single Ag adatom on a free-standing pristine InSe monolayer; r²SCAN+rVV10 (remark: not checked against measurements); barrier to pass through the sheet from its deepest site: 0.92 eV
Ir(111) (clean surface), Cl atom (bonded to W, and to Ir of the surface; Cl-W 2.40 Å, Cl-surface Ir 2.40 Å; one of 2 alike) of intact adsorbed WCl5, coverage 0.98 per nm²; RPBE ΔSCF on r²SCAN+rVV10 geometries (remark: its lab check passed, but had no case like this); core-level Cl 2p3/2 binding energy (from the Fermi level, calibrated to one measured line): 198.59 eV
amorphous La2Si2O7, one Ar atom, at one cell's bottleneck, in a ring of 4 La, 1 Si and 5 O atoms, centred 1.68 Å from the nearest atom of the undisturbed glass, closest contact Ar to O 2.60 Å; r²SCAN+rVV10 (remark: a learned potential made the glass; bonds of the glass change; one of the path's saddles is unconfirmed, so the barrier may be too low); length of the hop over the barrier: 4.2 Å; largest net move of an atom of the glass in the hop over the barrier: 1.9 Å; barrier of that single hop from its shallower side (at coarser settings): 0.04 eV; barrier of that single hop from its deeper side (at coarser settings): 1.58 eV
freestanding ZrO2 membrane with (010) faces and 6 cation layers, derived from the polar oIII polymorph (Pca2_1), polar axis c, 2×1 cell, bare, doped with 1 Sr for Zr and 1 O vacancy per 54 Å² cell, dopants in the second cation layer; one-shot HSE06 on r²SCAN+rVV10 orbitals and geometries (remark: not checked against measurements); solution energy (taking up rock-salt SrO and giving off monoclinic ZrO2): -0.082 eV per Sr
CH3CH2I adsorbate on Ru(0001) predosed with 1.3 cod per square nanometre, 1.59 nm² cell, cod: 1,5-cyclooctadiene; optB88-vdW//rev-vdW-DF2 (remark: the same calculation in rev-vdW-DF2 missed its lab check on clean surfaces; the clean surface's cell may differ in width); change in adsorption energy from the clean surface (positive if weaker): 0.16 eV
NbI5 on the Si-terminated (10-12) surface of NbSi2 precovered with 5.2 I/nm², 1.53 nm² cell; rev-vdW-DF2 (remark: this method missed its lab check on clean surfaces; it may split as it lands); adsorption energy (negative if bound): -1.09 eV
ordered Hf0.5Zr0.5O2 (space group #7), defect pair of an Y substitutional on Zr and H at an interstitial site, polar orthorhombic phase, Hf and Zr in alternate (001) planes, charge +1, spin 1/2, about C1 symmetry, nucleus: Hf with 7 O at 2.09 to 2.26 Å, 2.1 Å from the atom with the most spin; DD-PBE0 on HSE06 geometries (remark: a lower, rearranged state exists; the isotropic part lacks core polarization); isotropic ¹⁷⁷Hf hyperfine coupling a: -17.0 MHz; axial ¹⁷⁷Hf hyperfine coupling b (A∥ = a + 2b): -0.51 MHz
zinc selenide (space group #216), substitutional N on the Se site at the Se-core 30° Shockley partial, Burgers vector 1/6⟨112⟩, line along ⟨110⟩, glide plane (111), lowest core structure found, one defect per 16.0 Å of line; dielectric-dependent r²SCAN hybrid on r²SCAN geometries (remark: the same calculation in r2SCAN missed its lab check in Si; only the best place tried, as it's hardly bound or is repelled; includes the potential of a charged line, which depends on the cell); binding energy to the dislocation (positive if they attract, Fermi level at mid-gap, charge +1 at the core and -1 in the bulk): 0.01 eV
additional zinc atom in the amorphous MgSiO3 matrix, charge +1, mean over cells' lowest sites; DFT-r2SCAN (remark: this method missed its lab check; a learned potential made the glass); distance from Zn to its nearest atom: 2.05 Å
otherwise clean (110)-oriented AlAs surface, reaction C2H5* + H* → C2H6(g) (recombinative desorption) at two bonded surface atoms (Al-C2H5 and As-H), 1.36 nm² cell; ωB97M-V//r²SCAN+rVV10 (remark: r2SCAN+rVV10 missed its lab check on barriers; a higher saddle may lie on the way); activation barrier: 1.54 eV; reverse barrier (from the adsorbed products): 1.83 eV
amorphous In-Ga-Zn oxide (In:Ga:Zn = 2:3:1), O atom (bonded to 2 In and 1 Ga; 3.05 Å from the defect) at interstitial H (charge -1; as H on metal; nearest metals In at 1.8 Å, In at 2.1 Å, Ga at 2.7 Å, Ga at 2.8 Å and In at 3.2 Å); HSE06 on r²SCAN geometries (remark: such values missed their lab check; a learned potential made the glass; the structure isn't a minimum in HSE06; usually not the lowest form at this charge; includes a lasting rearrangement of the glass; the sign means little, as η is near 1); quadrupole coupling C_Q of ¹⁷O: 3.71 MHz
clean (001)-oriented monoclinic HfO2 surface, C atom (bonded to 3 H and Si; one of 5 alike) of intact adsorbed SiMe3(NHSiMe3), coverage 0.95 per nm²; r²SCAN on r²SCAN+rVV10 geometries (remark: the surface is metastable, as it has a lower form; at best metastable, as a reacted form is lower; a bond of the surface opens); Bader charge of C (ground state): -0.73 e; Bader charge of C (with the core hole, counting its charge): -1.38 e; adsorbate's gain of Bader electrons with the core hole (which overstates the charge transfer): 0.10; range of the initial-state C 1s shifts over the like atoms (highest less lowest): 0.48 eV
zinc-blende indium phosphide (space group #216), defect pair of a Cd substitutional on In and a Cd substitutional on In, charge -1, spin 1/2, about C2v symmetry, nucleus: Cd with 4 P at 2.54 to 2.60 Å, part of the defect, 2.6 Å from the atom with the most spin, mean of 2 alike; PBEsol on HSE06 geometries (remark: probably depends on the cell's size; the isotropic part lacks core polarization); isotropic ¹¹¹Cd hyperfine coupling a: 46.8 MHz; axial ¹¹¹Cd hyperfine coupling b (A∥ = a + 2b): -12.9 MHz
low quartz (silica), B at an interstitial site, net spin 0 μB at charge -1 and 1 μB at charge -2, in a metastable form at charge -2; HISS (remark: such values missed their lab check); relaxation energy (charge -1, from the geometry of charge -2): 1.34 eV; Huang Rhys factor (charge -1, from the geometry of charge -2): 43; effective phonon energy (charge -1, along the -1/-2 configuration coordinate): 25 meV; relaxation energy (charge -2, from the geometry of charge -1): 1.34 eV; Huang Rhys factor (charge -2, from the geometry of charge -1): 35; effective phonon energy (charge -2, along the -1/-2 configuration coordinate): 31 meV
titanium trialuminide (space group #139), free-standing [110] nanowire (d = 1.33 nm), D022 structure, 48 atoms per repeat, as Al36Ti12; RPBE on rescaled r²SCAN geometries (remark: this method missed its lab check on elements' work functions); work function: 3.95 eV
amorphous InGaZnO_x (In/Ga/Zn molar ratio 3/2/1), In atom (bonded to 6 O; 3.61 Å from the defect) at an O vacancy (charge +2; the missing O was bonded to 1 In, 1 Ga and 2 Zn; nearest metals Ga at 2.3 Å, Zn at 2.3 Å, Zn at 2.5 Å, In at 2.6 Å and Zn at 3.1 Å); DFT-r2SCAN (remark: not checked against measurements; a learned potential made the glass; without the cell's charged background, about 0.2 eV higher per unit of positive charge; with the core hole its sign may differ); initial-state In 1s binding-energy shift (relative to its element's mean in the defect-free film): -0.16 eV; initial-state In 1s binding-energy shift (relative to the same atom without the defect): 0.14 eV